First-principles data

amorphous indium gallium zinc oxide with an atomic ratio of In:Ga:Zn = 1:4:1, O atom (bonded to 2 Ga and 1 Zn; 3.94 Å from the defect) at interstitial H (charge +1; as a hydroxyl; nearest metals Ga at 2.3 Å, Ga at 2.4 Å, Zn at 2.5 Å, Zn at 2.6 Å and Ga at 3.1 Å) | LAK on r2SCAN geometries (remark: such values missed their lab check; a learned potential made the glass; the sign means little, as η is near 1) | quadrupole coupling C_Q of ¹⁷O: 4.19 MHz
amorphous oxide of In and Zn in the atomic ratio 2:1, O atom (bonded to 4 In; 2.74 Å from the defect) at an O vacancy (charge +2; the missing O was bonded to 3 In; nearest metals In at 2.3 Å, In at 2.7 Å, In at 2.8 Å, Zn at 2.9 Å and Zn at 3.0 Å) | LAK on r2SCAN geometries (remark: such values missed their lab check; a learned potential made the glass; includes a lasting rearrangement of the glass; the sign means little, as η is near 1) | quadrupole coupling C_Q of ¹⁷O: 1.66 MHz
amorphous In-Ga-Zn oxide (In:Ga:Zn = 4:1:1), O atom (bonded to 2 In and 1 Zn at 1.94 to 2.13 Å), defect-free, quenched sample 5 | HSE06 on r2SCAN geometries (remark: such values missed their lab check; a learned potential made the glass; the sign means little, as η is near 1) | quadrupole coupling C_Q of ¹⁷O: 5.08 MHz
amorphous In-Ga-Zn oxide (In:Ga:Zn = 3:1:1), O atom (bonded to 1 In and 2 Ga; 2.30 Å from the defect) at interstitial H (charge -1; as a hydroxyl; nearest metals Ga at 2.4 Å, In at 2.5 Å, In at 2.6 Å, Ga at 2.9 Å and In at 3.1 Å) | HSE06 on r2SCAN geometries (remark: such values missed their lab check; a learned potential made the glass; it may ionize in a larger cell; metals trap two of the electrons, and in HSE06 such forms are almost never as stable as charge +1; includes a lasting rearrangement of the glass) | quadrupole coupling C_Q of ¹⁷O: 6.50 MHz
amorphous oxide of Ga and Zn in the atomic ratio 1:1, O atom (bonded to 2 Ga and 1 Zn; 3.14 Å from the defect) at an O vacancy (charge 0; the missing O was bonded to 2 Ga and 1 Zn; nearest metals Ga at 1.4 Å, Zn at 1.9 Å, Ga at 2.0 Å, Ga at 3.3 Å and Ga at 3.4 Å) | LAK on r2SCAN geometries (remark: such values missed their lab check; a learned potential made the glass) | quadrupole coupling C_Q of ¹⁷O: 4.60 MHz
amorphous indium gallium zinc oxide with an atomic ratio of In:Ga:Zn = 2:1:3, O atom (bonded to 3 In and 1 Ga at 1.91 to 2.34 Å), quenched structure 7, no defects | HSE06 on r2SCAN geometries (remark: such values missed their lab check; a learned potential made the glass) | quadrupole coupling C_Q of ¹⁷O: 1.93 MHz
amorphous oxide of In and Ga in the atomic ratio 1:2, O atom (bonded to 4 Ga; 3.16 Å from the defect) at an O vacancy (charge 0; the missing O was bonded to 1 In and 2 Ga; nearest metals In at 1.6 Å, Ga at 1.7 Å, Ga at 2.4 Å, Ga at 3.2 Å and Ga at 3.7 Å) | HSE06 on r2SCAN geometries (remark: such values missed their lab check; a learned potential made the glass; the sign means little, as η is near 1) | quadrupole coupling C_Q of ¹⁷O: -2.66 MHz
amorphous oxide of In and Ga in the atomic ratio 1:5, O atom (bonded to 1 In and 2 Ga; 3.68 Å from the defect) at an O vacancy (charge +2; the missing O was bonded to 3 Ga; nearest metals Ga at 2.1 Å, Ga at 2.3 Å, Ga at 2.7 Å, Ga at 2.7 Å and Ga at 3.8 Å) | HSE06 on r2SCAN geometries (remark: such values missed their lab check; a learned potential made the glass) | quadrupole coupling C_Q of ¹⁷O: -4.60 MHz
amorphous indium gallium zinc oxide with an atomic ratio of In:Ga:Zn = 5:1:3, O atom (bonded to 3 In and 1 Ga at 1.99 to 2.30 Å), quenched structure 6, no defects | HSE06 on r2SCAN geometries (remark: such values missed their lab check; a learned potential made the glass) | quadrupole coupling C_Q of ¹⁷O: -1.24 MHz
amorphous In2O3 (a-In2O3), O atom (bonded to 4 In; 2.63 Å from the defect) at an O vacancy holding one H (charge +1; as H on metal; the missing O was bonded to 4 In; nearest metals In at 2.3 Å, In at 2.4 Å, In at 2.5 Å, In at 2.6 Å and In at 3.5 Å) | r²SCAN (remark: such values missed their lab check; a learned potential made the glass) | quadrupole coupling C_Q of ¹⁷O: -1.68 MHz | field-gradient asymmetry η: 0.56
amorphous indium gallium zinc oxide with an atomic ratio of In:Ga:Zn = 10:1:1, O atom (bonded to 3 In and 1 Ga; 2.70 Å from the defect) at an O vacancy holding two H (charge +2; as one H on metal and a hydroxyl; the missing O was bonded to 3 In and 1 Ga; nearest metals Ga at 1.8 Å, In at 2.2 Å, In at 2.5 Å, In at 2.8 Å and In at 3.6 Å) | r²SCAN (remark: such values missed their lab check; a learned potential made the glass; includes a lasting rearrangement of the glass) | quadrupole coupling C_Q of ¹⁷O: -2.80 MHz | field-gradient asymmetry η: 0.12
amorphous oxide of In and Ga in the atomic ratio 2:1, O atom (bonded to 4 In; 3.88 Å from the defect) at interstitial H (charge +1; as a hydroxyl; nearest metals Ga at 2.3 Å, In at 2.4 Å, Ga at 2.6 Å, In at 3.0 Å and In at 3.4 Å) | HSE06 on r2SCAN geometries (remark: such values missed their lab check; a learned potential made the glass) | quadrupole coupling C_Q of ¹⁷O: 2.30 MHz
amorphous oxide of In and Zn in the atomic ratio 1:5, O atom (bonded to 1 In and 3 Zn at 1.96 to 2.25 Å), quenched structure 3, no defects | r²SCAN (remark: such values missed their lab check; a learned potential made the glass) | quadrupole coupling C_Q of ¹⁷O: 2.18 MHz | field-gradient asymmetry η: 0.46
amorphous Ga-Zn oxide (Ga:Zn = 5:1), O atom (bonded to 3 Ga; 3.99 Å from the defect) at interstitial H (charge -1; as a hydroxyl; nearest metals Ga at 2.3 Å, Ga at 2.3 Å, Zn at 3.0 Å, Ga at 3.0 Å and Ga at 3.1 Å) | LAK on r2SCAN geometries (remark: such values missed their lab check; a learned potential made the glass; the structure isn't a minimum in HSE06; metals trap two of the electrons) | quadrupole coupling C_Q of ¹⁷O: 3.79 MHz
amorphous Ga2O3, O atom (bonded to 3 Ga; 3.05 Å from the defect) at an O vacancy (charge 0; the missing O was bonded to 3 Ga; nearest metals Ga at 1.6 Å, Ga at 1.6 Å, Ga at 2.7 Å, Ga at 3.1 Å and Ga at 3.6 Å) | LAK on r2SCAN geometries (remark: such values missed their lab check; a learned potential made the glass) | quadrupole coupling C_Q of ¹⁷O: 5.85 MHz
amorphous indium gallium zinc oxide with an atomic ratio of In:Ga:Zn = 3:2:1, O atom (bonded to 2 In and 2 Ga; to 2 In and 1 Ga without the defect; 3.30 Å from the defect) at an O vacancy holding one H (charge -1; as H on metal; the missing O was bonded to 2 In and 1 Ga; nearest metals In at 1.9 Å, In at 2.1 Å, Ga at 2.4 Å, Ga at 3.3 Å and Ga at 3.4 Å) | LAK on r2SCAN geometries (remark: such values missed their lab check; a learned potential made the glass; it may ionize in a larger cell; metals trap two of the electrons, and in HSE06 such forms are almost never as stable as charge +1) | quadrupole coupling C_Q of ¹⁷O: -2.56 MHz
amorphous oxide of Ga and Zn in the atomic ratio 1:2, O atom (bonded to 1 Ga and 2 Zn at 1.82 to 2.10 Å), quenched structure 3, no defects | HSE06 on r2SCAN geometries (remark: such values missed their lab check; a learned potential made the glass) | quadrupole coupling C_Q of ¹⁷O: -5.01 MHz
low-density amorphous InGaZnO4 (5.53 g/cm³), O atom (bonded to 2 In and 2 Ga; 3.35 Å from the defect) at an O vacancy with one H 2.2 Å away (charge -1; as H on metal; the missing O was bonded to 2 In and 1 Ga; the metals nearest to the vacant site are In at 1.4 Å, In at 1.9 Å, Ga at 2.9 Å, Zn at 3.0 Å and Ga at 3.1 Å) | LAK on r2SCAN geometries (remark: such values missed their lab check; a learned potential made the glass; it may ionize in a larger cell; metals trap two of the electrons, and in HSE06 such forms are almost never as stable as charge +1) | quadrupole coupling C_Q of ¹⁷O: -2.85 MHz
amorphous indium gallium zinc oxide with an atomic ratio of In:Ga:Zn = 1:3:2, O atom (bonded to 2 Ga and 2 Zn; 2.97 Å from the defect) at an O vacancy holding one H (charge +1; as H on metal; the missing O was bonded to 2 Ga and 1 Zn; nearest metals Ga at 1.8 Å, Zn at 2.0 Å, Ga at 2.8 Å, Zn at 3.3 Å and Ga at 3.5 Å) | HSE06 on r2SCAN geometries (remark: such values missed their lab check; a learned potential made the glass; includes a lasting rearrangement of the glass) | quadrupole coupling C_Q of ¹⁷O: -2.28 MHz
amorphous oxide of Ga and Zn in the atomic ratio 2:1, O atom (bonded to 2 Ga and 1 Zn at 1.82 to 2.05 Å) (the higher in coupling of 2 such), quenched structure 4, no defects | r²SCAN (remark: such values missed their lab check; a learned potential made the glass; the sign means little, as η is near 1) | quadrupole coupling C_Q of ¹⁷O: 5.01 MHz | field-gradient asymmetry η: 0.97
amorphous oxide of Ga and Zn in the atomic ratio 1:5, O atom (bonded to 1 Ga and 3 Zn; 3.04 Å from the defect) at an O vacancy (charge +2; the missing O was bonded to 4 Zn; nearest metals Zn at 1.9 Å, Zn at 2.0 Å, Zn at 2.3 Å, Zn at 2.4 Å and Ga at 2.9 Å) | LAK on r2SCAN geometries (remark: such values missed their lab check; a learned potential made the glass) | quadrupole coupling C_Q of ¹⁷O: 3.28 MHz
amorphous In-Ga-Zn oxide (In:Ga:Zn = 1:1:2), O atom (bonded to 1 In, 1 Ga and 1 Zn; 3.04 Å from the defect) at interstitial H (charge -1; as a hydroxyl; nearest metals Ga at 2.3 Å, Ga at 2.4 Å, In at 2.8 Å, In at 2.8 Å and Zn at 2.9 Å) | r²SCAN (remark: such values missed their lab check; a learned potential made the glass; it may ionize in a larger cell; metals trap two of the electrons, and in HSE06 such forms are almost never as stable as charge +1; includes a lasting rearrangement of the glass) | quadrupole coupling C_Q of ¹⁷O: 5.70 MHz | field-gradient asymmetry η: 0.25
amorphous oxide of In and Zn in the atomic ratio 5:1, O atom (bonded to 4 In; 2.80 Å from the defect) at an O vacancy (charge 0; the missing O was bonded to 3 In and 1 Zn; nearest metals In at 2.0 Å, In at 2.2 Å, In at 2.5 Å, Zn at 3.3 Å and In at 3.5 Å) | r²SCAN (remark: such values missed their lab check; a learned potential made the glass; it may ionize in a larger cell) | quadrupole coupling C_Q of ¹⁷O: -1.97 MHz | field-gradient asymmetry η: 0.79
amorphous indium gallium zinc oxide with an atomic ratio of In:Ga:Zn = 2:3:1, O atom (bonded to 3 In and 1 Zn; 2.65 Å from the defect) at an O vacancy holding one H (charge -1; as H on metal; the missing O was bonded to 3 In and 1 Ga; nearest metals Ga at 2.0 Å, In at 2.3 Å, In at 2.3 Å, In at 2.4 Å and Ga at 2.8 Å) | HSE06 on r2SCAN geometries (remark: such values missed their lab check; a learned potential made the glass; it may ionize in a larger cell; metals trap two of the electrons, and in HSE06 such forms are almost never as stable as charge +1; includes a lasting rearrangement of the glass) | quadrupole coupling C_Q of ¹⁷O: -4.18 MHz
amorphous oxide of In and Ga in the atomic ratio 1:1, O atom (bonded to 2 In and 1 Ga; 3.76 Å from the defect) at interstitial H (charge -1; as H on metal; nearest metals Ga at 1.8 Å, In at 1.9 Å, In at 3.0 Å, In at 3.6 Å and In at 3.7 Å) | LAK on r2SCAN geometries (remark: such values missed their lab check; a learned potential made the glass; usually not the lowest form at this charge; includes a lasting rearrangement of the glass) | quadrupole coupling C_Q of ¹⁷O: -3.34 MHz
amorphous indium gallium zinc oxide with an atomic ratio of In:Ga:Zn = 1:2:1, O atom (bonded to 1 In, 1 Ga and 1 Zn; 3.01 Å from the defect) at interstitial H (charge -1; as H on metal; nearest metals Ga at 1.5 Å, Ga at 2.6 Å, Ga at 2.8 Å, Ga at 3.4 Å and Zn at 3.4 Å) | HSE06 on r2SCAN geometries (remark: such values missed their lab check; a learned potential made the glass; usually not the lowest form at this charge; includes a lasting rearrangement of the glass; the sign means little, as η is near 1) | quadrupole coupling C_Q of ¹⁷O: 3.62 MHz
amorphous indium gallium zinc oxide with an atomic ratio of In:Ga:Zn = 2:1:2, O atom (bonded to 3 In and 1 Zn; 3.19 Å from the defect) at interstitial H (charge -1; as a hydroxyl; nearest metals Zn at 2.5 Å, In at 2.7 Å, In at 2.8 Å, In at 3.0 Å and Zn at 3.1 Å) | HSE06 on r2SCAN geometries (remark: such values missed their lab check; a learned potential made the glass; metals trap two of the electrons, and in HSE06 such forms are almost never as stable as charge +1; includes a lasting rearrangement of the glass; the sign means little, as η is near 1) | quadrupole coupling C_Q of ¹⁷O: -3.91 MHz
amorphous oxide of In and Zn in the atomic ratio 1:1, O atom (bonded to 3 In and 1 Zn at 1.93 to 2.31 Å), quenched structure 5, no defects | HSE06 on r2SCAN geometries (remark: such values missed their lab check; a learned potential made the glass) | quadrupole coupling C_Q of ¹⁷O: 2.25 MHz